| crystal | symmetry | case | theory | direction-independent on-site spring constant k of rhodium [eV/Å²] |
|---|---|---|---|---|
| 3C-SiC | F4̄3m, No. 216 | Si-site Rh (Rh(Si)), q = +1 | r2SCAN | 20.0 |